Simulation summary

Task: estimate the r2SCAN result for the point defect Ni_{Ti} in rutile O2Ti (charge 0) (remark: such values missed their lab check; metastable, as the same atoms form a lower defect; the ground state's spin is unsure).
Answer: initial-state O 1s core-level binding-energy shift relative to the perfect crystal, averaged over 6 atoms 1.9 Å from the defect center 0.35 eV, initial-state O 1s core-level binding-energy shift relative to the perfect crystal, averaged over 4 atoms 3.5 Å from the defect center -0.02 eV and initial-state O 1s core-level binding-energy shift relative to the perfect crystal, averaged over 2 atoms 5.4 Å from the defect center -0.04 eV

Q: What does r2SCAN give for the Hf_{Al}–C_{Al} center in alpha-Al2O3 in R-3c, No. 167 (charge +2) (remark: such values missed their lab check)?
A: The initial-state O 1s core-level binding-energy shift relative to the perfect crystal, averaged over 3 atoms 1.8 Å from the defect center is 0.16 eV, the initial-state O 1s core-level binding-energy shift relative to the perfect crystal, averaged over 3 atoms 2.1 Å from the defect center is 3.25 eV, the initial-state O 1s core-level binding-energy shift relative to the perfect crystal, averaged over 3 atoms 3.3 Å from the defect center is 0.59 eV, the initial-state O 1s core-level binding-energy shift relative to the perfect crystal, averaged over 3 atoms 4.2 Å from the defect center is 0.80 eV and the initial-state O 1s core-level binding-energy shift relative to the perfect crystal, averaged over 2 atoms 4.3 Å from the defect center is 0.95 eV.

Task: estimate the r2SCAN result for the N_{O}–F_{O} center in cubic O3Y2 in Ia-3, No. 206 (charge 0) (remark: such values missed their lab check).
Answer: initial-state O 1s core-level binding energy shift relative to the pristine crystal for an atom 2.8 Å from the defect center 0.05 eV, initial-state O 1s core-level binding energy shift relative to the pristine crystal for an atom 2.9 Å from the defect center 0.07 eV, initial-state O 1s core-level binding energy shift relative to the pristine crystal for an atom 3.0 Å from the defect center 0.06 eV, initial-state O 1s core-level binding energy shift relative to the pristine crystal for an atom 3.1 Å from the defect center -0.09 eV, initial-state O 1s core-level binding energy shift relative to the pristine crystal for an atom 3.4 Å from the defect center 0.02 eV and initial-state O 1s core-level binding energy shift relative to the pristine crystal for an atom 3.7 Å from the defect center 0.02 eV

Task: estimate the r2SCAN result for the Ti_{Hf}–Sr_{Hf} center in ordered Hf0.5Zr0.5O2 in Pc, No. 7 (polar orthorhombic phase, Hf and Zr in alternate (001) planes, charge -2) (remark: such values missed their lab check).
Answer: initial-state O 1s core-level binding energy shift relative to the pristine crystal for an atom 1.0 Å from the defect center -0.04 eV, initial-state O 1s core-level binding energy shift relative to the pristine crystal for an atom 2.3 Å from the defect center -0.63 eV, initial-state O 1s core-level binding-energy shift relative to the perfect crystal (single atom 2.5 Å from the defect center, lower value of the 2 inequivalent sites at that distance) -0.23 eV, initial-state O 1s core-level binding energy shift relative to the pristine crystal for an atom 2.5 Å from the defect center (higher value of 2 inequivalent site types at that distance) -0.04 eV, initial-state O 1s core-level binding energy shift relative to the pristine crystal for an atom 2.6 Å from the defect center -0.83 eV and initial-state O 1s core-level binding energy shift relative to the pristine crystal for an atom 2.8 Å from the defect center -0.64 eV

Q: What does r2SCAN give for the H_{i}–V_{O} center in wurtzite BeO in P63mc, No. 186 (charge -3) (remark: such values missed their lab check)?
A: The initial-state O 1s core-level binding energy shift relative to the pristine crystal for an atom 2.1 Å from the defect center is -3.30 eV, the O 1s BE shift vs. the defect-free crystal in the initial-state approximation (single atom 2.2 Å from the defect centre, 3rd highest in value of 3 environments at this distance) is -2.44 eV, the initial-state O 1s core-level binding energy shift relative to the pristine crystal for an atom 2.2 Å from the defect center (2nd highest value among 3 inequivalent site types at that distance) is -2.37 eV, the initial-state O 1s core-level binding-energy shift relative to the perfect crystal (single atom 2.2 Å from the defect center, highest value among 3 inequivalent sites at that distance) is -2.18 eV, the initial-state O 1s core-level binding energy shift relative to the pristine crystal for an atom 2.3 Å from the defect center is -1.55 eV and the initial-state O 1s core-level binding energy shift relative to the pristine crystal for an atom 2.8 Å from the defect center is -1.57 eV.

Q: What does r2SCAN give for F on O's site next to Mg on Ga's site in β-Ga2O3 in C2/m (charge 0, on the O site with 3 Ga at 1.84 to 1.94 Å and the Ga site with 6 O at 1.94 to 2.07 Å) (remark: such values missed their lab check)?
A: The initial-state O 1s core-level binding-energy shift relative to the perfect crystal (single atom 2.2 Å from the defect center, lower value of the 2 inequivalent sites at that distance) is -0.63 eV, the initial-state O 1s core-level binding energy shift relative to the pristine crystal for an atom 2.2 Å from the defect center (higher value of 2 inequivalent site types at that distance) is -0.16 eV, the initial-state O 1s core-level binding energy shift relative to the pristine crystal for an atom 2.3 Å from the defect center is -0.47 eV, the initial-state O 1s core-level binding energy shift relative to the pristine crystal for an atom 2.4 Å from the defect center is -0.70 eV, the initial-state O 1s core-level binding energy shift relative to the pristine crystal for an atom 3.0 Å from the defect center is 0.23 eV and the O 1s BE shift vs. the defect-free crystal in the initial-state approximation (single atom 3.1 Å from the defect centre, 3rd highest in value of 3 environments at this distance) is -0.47 eV.

Q: What does r2SCAN give for the Zr_{In}–Ga_{In} center in cubic In2O3 (charge +1, on the In site with 6 O at 2.18 Å and the In site with 6 O at 2.13 to 2.23 Å) (remark: such values missed their lab check)?
A: The initial-state O 1s core-level binding-energy shift relative to the perfect crystal (single atom 3.0 Å from the defect center, lower value of the 2 inequivalent sites at that distance) is 0.27 eV, the initial-state O 1s core-level binding energy shift relative to the pristine crystal for an atom 3.0 Å from the defect center (higher value of 2 inequivalent site types at that distance) is 0.38 eV, the initial-state O 1s core-level binding energy shift relative to the pristine crystal for an atom 3.6 Å from the defect center is 0.40 eV, the initial-state O 1s core-level binding-energy shift relative to the perfect crystal (single atom 3.7 Å from the defect center, lower value of the 2 inequivalent sites at that distance) is 0.39 eV, the initial-state O 1s core-level binding energy shift relative to the pristine crystal for an atom 3.7 Å from the defect center (higher value of 2 inequivalent site types at that distance) is 0.48 eV and the initial-state O 1s core-level binding energy shift relative to the pristine crystal for an atom 3.8 Å from the defect center is 0.21 eV.

Q: What does r2SCAN give for the F_{O}–Cl_{O} center in monoclinic O2Zr (charge 0, on the O site with 3 Zr at 2.05 to 2.16 Å) (remark: such values missed their lab check)?
A: The initial-state O 1s core-level binding-energy shift relative to the perfect crystal (single atom 3.7 Å from the defect center, lower value of the 2 inequivalent sites at that distance) is 0.08 eV, the initial-state O 1s core-level binding energy shift relative to the pristine crystal for an atom 3.7 Å from the defect center (higher value of 2 inequivalent site types at that distance) is 0.19 eV, the initial-state O 1s core-level binding energy shift relative to the pristine crystal for an atom 4.0 Å from the defect center is 0.00 eV and the initial-state O 1s core-level binding energy shift relative to the pristine crystal for an atom 5.6 Å from the defect center is 0.37 eV.

Q: What does r2SCAN give for Ti on Hf's site next to a vacancy of O in HfSiO4 in I41/amd (charge +2) (remark: such values missed their lab check)?
A: The initial-state O 1s core-level binding energy shift relative to the pristine crystal for an atom 2.0 Å from the defect center is 0.73 eV, the initial-state O 1s core-level binding-energy shift relative to the perfect crystal, averaged over 2 atoms 2.2 Å from the defect center is 0.81 eV, the initial-state O 1s core-level binding-energy shift relative to the perfect crystal, averaged over 2 atoms 2.3 Å from the defect center is 0.68 eV, the initial-state O 1s core-level binding energy shift relative to the pristine crystal for an atom 2.9 Å from the defect center is 0.81 eV, the initial-state O 1s core-level binding energy shift relative to the pristine crystal for an atom 3.0 Å from the defect center is 1.39 eV and the initial-state Si 2p core-level binding energy shift relative to the pristine crystal for an atom 3.2 Å from the defect center is 0.74 eV.

Q: What does r2SCAN give for La on Hf's site next to interstitial Cu in monoclinic HfO2 in P21/c (charge -2) (remark: such values missed their lab check)?
A: The initial-state O 1s core-level binding energy shift relative to the pristine crystal for an atom 1.7 Å from the defect center is -0.46 eV, the initial-state O 1s core-level binding energy shift relative to the pristine crystal for an atom 2.0 Å from the defect center is -0.47 eV, the initial-state O 1s core-level binding-energy shift relative to the perfect crystal (single atom 2.4 Å from the defect center, lower value of the 2 inequivalent sites at that distance) is -0.68 eV, the initial-state O 1s core-level binding energy shift relative to the pristine crystal for an atom 2.4 Å from the defect center (higher value of 2 inequivalent site types at that distance) is -0.56 eV, the initial-state O 1s core-level binding energy shift relative to the pristine crystal for an atom 2.5 Å from the defect center is 0.33 eV and the initial-state O 1s core-level binding energy shift relative to the pristine crystal for an atom 3.2 Å from the defect center is -0.80 eV.

Task: estimate the r2SCAN result for the H_{i}–P_{Si} center in O4SiZr in I41/amd, No. 141 (charge 0) (remark: such values missed their lab check).
Answer: oxygen 1s initial-state chemical shift in binding energy, referenced to the perfect lattice and averaged over the 2 atoms in the lower-valued of 2 distinct sets lying 1.7 Å from the centre of the defect 0.24 eV, initial-state O 1s core-level binding energy shift relative to the pristine crystal for an atom 1.7 Å from the defect center (higher value of 2 inequivalent site types at that distance) 0.35 eV, initial-state O 1s core-level binding energy shift relative to the pristine crystal for an atom 2.4 Å from the defect center -0.05 eV, initial-state O 1s core-level binding energy shift relative to the pristine crystal for an atom 2.6 Å from the defect center 0.02 eV, initial-state Si 2p core-level binding energy shift relative to the pristine crystal for an atom 2.7 Å from the defect center 0.13 eV and initial-state O 1s core-level binding-energy shift relative to the perfect crystal, averaged over 2 atoms 2.8 Å from the defect center -0.01 eV